Simulation summary

Crystal  Symmetry  System  Functional  Remark  Result
quartz (SiO₂)  P3₂21, #154  iridium on the silicon site, charge +2, spin 1/2, about C2 symmetry, nucleus: Ir with 4 O at 1.77 to 1.80 Å, part of the defect and with the most spin  HSE06  transition-metal guests' couplings missed their lab check; much of the isotropic part may be the PAW potential's error; the PAW potential made test molecules' isotropic parts too large; the orbital term is left out, and may be large; the isotropic part lacks core polarization; in a test radical the isotropic part was over 25% off the all-electron value  ¹⁹³Ir A-tensor principal component of least magnitude -71.4 MHz; intermediate-magnitude principal value of the ¹⁹³Ir hyperfine tensor -93.2 MHz; principal ¹⁹³Ir hyperfine coupling constant (largest in magnitude) -131 MHz
otherwise H-covered InN(0001)  -  reaction GaH(g) + NH2* → NH(GaH2)* (insertion in a surface bond) at a surface In atom, H on three top atoms in four, a neighbouring In bears H, 1.30 nm² cell  r²SCAN+rVV10  not checked against measurements; a lower path may exist; the surface rearranged as it relaxed  activation barrier from the adsorbed state 2.64 eV; E_TS relative to separated reactants -0.38 eV; reverse activation barrier E_a(rev) 1.47 eV
polar orthorhombic (Pca21) Hf₀.₅Zr₀.₅O₂ with Ca on 6.25% of the cation sites and W on 6.25% of the cation sites  -  σ = 0, Hf₁₄Zr₁₄Ca₂W₂O₆₄ SQS (one configuration), homogeneous P reversal through Pbcm, O anions traversing the metal planes  r²SCAN  the same calculation in r2SCAN+rVV10 missed its lab check; real films switch at far lower fields  ideal coercive field from the steepest point of the switching energy profile, forward 17.5 MV/cm; backward intrinsic coercive field (maximum-slope estimate from the switching path) 16.7 MV/cm
gaseous CdO  -  name: cadmium monoxide  ωB97X-D3(BJ)  the neutral has a lower form  ZPE correction 0.030 eV; harmonic wavenumber (ω_e) 488 cm-1
isolated S adatom on an unsupported 1T-PtS₂ monolayer  -  -  dielectric-dependent range-separated hybrid r²SCAN  a charge is only barely stable  preferred charge state when the Fermi level lies at the middle of the band gap 0.00 e; maximum stable charge state 1 e; minimum stable charge state -1 e
a-Al₂O₃ with a surface OH coverage of 7.2 per nm²  -  reaction EtSH → SEt* + H* (by S-H scission; EtSH = ethanethiol), cell footprint 1.11 nm², gas pressure set to 10 Pa  transition-state theory on optB88-vdW//r²SCAN+rVV10  r2SCAN+rVV10 missed its lab check on sticking probabilities; one patch of a glass that a learned potential made; the product can fall back, so it assumes a further step that takes 1 s; the slab has a lower form; with estimated vibrations  log₁₀ of the net reaction rate per surface site (s⁻¹) at 150 °C, side reactions ignored -11.0; log₁₀ of the net reaction rate per surface site (s⁻¹) at 250 °C, side reactions ignored -11.6; log₁₀ of the net reaction rate per surface site (s⁻¹) at 350 °C, side reactions ignored -11.9; log₁₀ of the net reaction rate per surface site (s⁻¹) at 450 °C, side reactions ignored -12.2
bare Co(0001) versus amorphous SiO2 with 4.1 OH per nm²  -  initial uptake of tricarbonyl(trimethylenemethane)ruthenium after the inhibitor ethanol (100 Pa; a layer with a one-molecule gap in each cell wherever it stays), precursor at 10 Pa  transition-state theory on rev-vdW-DF2//r²SCAN+rVV10 (no better than guessing on published processes)  this method missed its lab check on sticking probabilities; first steps on ideal surfaces, not a film's selectivity; one patch of a glass that a learned potential made; the reference surface relaxed to a lower form; the slab has a lower form; this approach missed its lab check on selectivity; uptake on Co(0001) is rough  log10[uptake rate on Co(0001) / uptake rate on SiO₂] at 150 °C -4.5
Al(CH₃O)Cl₂ adsorbate on Al₃Ta(110), Al-terminated  -  -  optB88-vdW//rev-vdW-DF2  the same calculation in rev-vdW-DF2 missed its lab check on binding energies  harmonic Gibbs free energy of adsorption at 10 Pa and 200 °C -1.46 eV; harmonic Gibbs free energy of adsorption at 10 Pa and 300 °C -1.19 eV; harmonic Gibbs free energy of adsorption at 10 Pa and 400 °C -0.91 eV
reaction of adsorbed Si₃H₈ with adsorbed F to form adsorbed SiH₃SiH₂SiH₂ and adsorbed HF on the Si-terminated (110) facet of Mo₅Si₃  -  -  harmonic transition-state theory on RPBE//rev-vdW-DF2  a bond is so stretched that an adsorbate may be little more than its pieces; only an estimate, as no saddle converged; a reactant or product has no intact minimum  log10 k_b (s⁻¹ per site, unit coverages) at 300 °C 11.1
dissociative electron ionisation of an isolated NbF₂Cl₂ molecule giving neutral NbFCl₂, F⁺ and 2 outgoing electrons  -  -  PBE0-D3(BJ)//ωB97X-D3(BJ)  not checked against measurements  thermochemical onset at 0 K 22.90 eV
bismuth-doped SiGe (F-43m) with a dopant concentration of 7.3×10²⁰ atoms/cm³ (3.12% of the germanium replaced)  -  atomically ordered alloy, neutral dopants on a regular lattice, r2SCAN cell of the dopant-free crystal, SOC off  LAK on r²SCAN geometries  not checked against measurements; the mass is rough, as the band is strongly mixed  v_doped/v_undoped (band velocity at the Fermi surface, supercell folding corrected) 1.01
clean copper (111) surface  -  reaction [C4H4N]* + HfCl4 → Cl* + [C4H4N]HfCl3* at a full inhibitor layer of pyrrole (bound by pyrrole → C4H4N* + ½ H2; 4.0 per nm²), A = 1.48 nm² per cell  optB88-vdW//r²SCAN+rVV10  not checked against measurements  adsorbed-product state energy with respect to the isolated reactants -1.90 eV
amorphous 5:1:3 indium-gallium-zinc oxide  -  Zn atom (bonded to 4 O; 3.59 Å from the defect) at an O vacancy (charge 0; the missing O was bonded to 2 In, 1 Ga and 1 Zn; nearest metals In at 1.6 Å, In at 2.0 Å, Zn at 2.5 Å, Ga at 2.8 Å and Zn at 3.6 Å)  LAK on r²SCAN geometries  such values missed their lab check; a learned potential made the glass  ⁶⁷Zn quadrupolar coupling constant C_Q 14.1 MHz
pair of neutral He and Pt atoms in vacuum  -  unrestricted formalism, lowest electronic state obtained  scalar-relativistic r²SCAN  -  ⟨S²⟩ at 0.8 Å 0.00; ⟨S²⟩ at 0.9 Å 0.00; ⟨S²⟩ at 1 Å 0.00; ⟨S²⟩ at 1.1 Å 0.00; ⟨S²⟩ at 1.2 Å 0.00; ⟨S²⟩ at 1.3 Å 0.00
rearranged a-Si₃N₄ slab with NH₂ and NH species  -  one impact of a neutral 5 eV H atom, incident along the normal, on a line that passes 1.12 Å from N 4.2 Å below the top and 0.41 Å from Si 5.2 Å below the top, slab at 0 K  r²SCAN molecular dynamics  not checked against measurements; the total energy wasn't well conserved; the error in the total energy is over a tenth of the energy lost; one trajectory, not a mean; a learned potential made the glass  kinetic energy of the scattered H 4.01 eV; E_f/E_i of the scattered H 80.1 %
gaseous 1,2,4,5-C6H2F4  -  name: 1,2,4,5-tetrafluorobenzene  r²SCAN-D4//ωB97X-D3(BJ)  not checked against measurements; the ion is at best metastable  vertical detachment energy (VDE) of the anion 0.33 eV